First-principles data

r2SCAN+rVV10 predicts that Co₂Cu₂Ti (I4/mmm, tetragonal) has a magnetic moment of 0.72 μB per atom.

hybrid DFT (HSE06) gives RuScK₂O₆ (Amm2, orthorhombic) (at the lattice parameters of K₂TiRuO₆) (remark: doubtful: the cells may be in different spin or electronic states, so their differences needn't come from the stated change) a magnetic moment of 0.22 μB per atom.